Computed values

Compound	System	Theory	Average bond length for the stretching mode [Å]	Cartesian force constant of the bonded pair projected onto the bond axis [eV/Å²]	H-bond contact distance between H and O [Å]
hydroxylated α-cristobalite SiO$_{2}$(101) (single silanols, 4.9 OH/nm²)	band of the O-H stretch of hydrogen-bonded OH bonded to Si (2 modes per cell) at the reacting site before the step Hf-O-H* + SiH(NMe2)3 → Hf-O-SiH(NMe2)2* + HNMe2 (earlier: HfCl4 binds at O-H and loses Cl as HCl, then H2O replaces the grafted group's Cl with OH, releasing HCl (three times)), in-plane cell area of 1.6 nm²	r2SCAN+rVV10	0.983	39.5	1.77